Computed values

We ran r²SCAN+rVV10 on the reaction Mg-O + H2O → Mg-OH + H-O of one molecule with one Mg-O bond in amorphous MgSiO3 (at one 3.04 Å bond picked as typical, with the attacked Mg bonded to 5 O, and the leaving O to 2 Si at angles of 77° and 149° to the bond, with the molecule beside it, before it reacts) (remark: a learned potential made the glass; other bonds change too) and found that its r(Mg_attacked–O_leaving) is 3.04 Å, its d(Mg–O) between the attacked atom and the O from the molecule is 3.69 Å, its separation between the incoming molecule's O and the transferred H is 0.98 Å and its distance d(O–H) between the leaving and transferred atoms is 4.74 Å.